First-principles data

Hf2 In3 Mg3 (Pmmm, orthorhombic) / r²SCAN / interband ε2 (3 eV): 15 / interband ε2 (5 eV): 11
Cu5 S7 Si2 (Cc, monoclinic) / r²SCAN / interband ε2 (3 eV): 2.5 / interband ε2 (5 eV): 7.7
In5GaSn4 (P4/mmm) / r²SCAN / interband ε2 (0.5 eV): 81 / interband ε2 (0.75 eV): 85 / interband ε2 (1 eV): 53 / interband ε2 (1.25 eV): 35 / interband ε2 (1.5 eV): 26 / interband ε2 (2 eV): 13
Co1 Ge1 La1 Si2 (I4mm, tetragonal) / r²SCAN / interband ε2 (0.5 eV): 49 / interband ε2 (0.75 eV): 35 / interband ε2 (1 eV): 19 / interband ε2 (1.25 eV): 32 / interband ε2 (1.5 eV): 33 / interband ε2 (2 eV): 25
Ba1 Pd2 Zn1 (R-3m, rhombohedral) / r²SCAN / interband ε2 (0.5 eV): 38 / interband ε2 (0.75 eV): 34 / interband ε2 (1 eV): 18 / interband ε2 (1.25 eV): 11 / interband ε2 (1.5 eV): 8.7 / interband ε2 (2 eV): 8.5
Ca2MgPt3Ga4 (P-4m2) / r²SCAN / interband ε2 (3 eV): 5.5 / interband ε2 (5 eV): 5.8
SrMg7Al5 (Imm2) / r²SCAN / interband ε2 (3 eV): 8.0 / interband ε2 (5 eV): 1.8
Ag5 Ge1 Te6 (C2/m, monoclinic) / r²SCAN+rVV10 / interband ε2 (0.5 eV): 142 / interband ε2 (0.75 eV): 58 / interband ε2 (1 eV): 26 / interband ε2 (1.25 eV): 13 / interband ε2 (1.5 eV): 8.5 / interband ε2 (2 eV): 8.1
As2 Pt1 Sr1 (P2/m, monoclinic) / r²SCAN / interband ε2 (3 eV): 9.8 / interband ε2 (5 eV): 9.3
Ba2 Ga5 Zn1 (Cmcm, orthorhombic) / r²SCAN / interband ε2 (0.5 eV): 29 / interband ε2 (0.75 eV): 26 / interband ε2 (1 eV): 26 / interband ε2 (1.25 eV): 26 / interband ε2 (1.5 eV): 28 / interband ε2 (2 eV): 21
Ir2Zn11 (I-43m) / r²SCAN / interband ε2 (3 eV): 19 / interband ε2 (5 eV): 10
B2 SrCd / r²SCAN / interband ε2 (3 eV): 3.8 / interband ε2 (5 eV): 3.0
Y2AgSe (Cmcm) / r²SCAN / interband ε2 (0.5 eV): 60 / interband ε2 (0.75 eV): 42 / interband ε2 (1 eV): 28 / interband ε2 (1.25 eV): 21 / interband ε2 (1.5 eV): 16 / interband ε2 (2 eV): 6.7
In3 Pd1 (Pnma, orthorhombic) / r²SCAN / interband ε2 (3 eV): 9.4 / interband ε2 (5 eV): 5.3
Ti3MoNi (Cmcm) / r²SCAN / interband ε2 (0.5 eV): 97 / interband ε2 (0.75 eV): 80 / interband ε2 (1 eV): 54 / interband ε2 (1.25 eV): 44 / interband ε2 (1.5 eV): 41 / interband ε2 (2 eV): 32
Al2 Ca4 Mg1 (R-3m, rhombohedral) / r²SCAN / interband ε2 (3 eV): 8.5 / interband ε2 (5 eV): 2.6
Pt2IrTe6 (P-31m) / r²SCAN+rVV10 / interband ε2 (0.5 eV): 8.5 / interband ε2 (0.75 eV): 31 / interband ε2 (1 eV): 35 / interband ε2 (1.25 eV): 31 / interband ε2 (1.5 eV): 26 / interband ε2 (2 eV): 21
filled skutterudite PrOs4P12 / r²SCAN / interband ε2 (0.5 eV): 21 / interband ε2 (0.75 eV): 9.6 / interband ε2 (1 eV): 4.6 / interband ε2 (1.25 eV): 4.3 / interband ε2 (1.5 eV): 4.0 / interband ε2 (2 eV): 13
Mg2 Ni2 Pt1 Zn5 (P4/mbm, tetragonal) / r²SCAN / interband ε2 (3 eV): 12 / interband ε2 (5 eV): 5.8
Hf6 In2 Ir1 (P-62m, hexagonal) / r²SCAN / interband ε2 (3 eV): 12 / interband ε2 (5 eV): 10
ScZrAl (I4mm) / r²SCAN / interband ε2 (3 eV): 16 / interband ε2 (5 eV): 7.3
Ir1 Si1 Ta1 (P21/m, monoclinic) / r²SCAN / interband ε2 (3 eV): 19 / interband ε2 (5 eV): 11
As1 C1 Ta3 (Cmcm, orthorhombic) / r²SCAN / interband ε2 (3 eV): 17 / interband ε2 (5 eV): 10
ThRu2Ge2 (I4/mmm) / r²SCAN / interband ε2 (3 eV): 12 / interband ε2 (5 eV): 12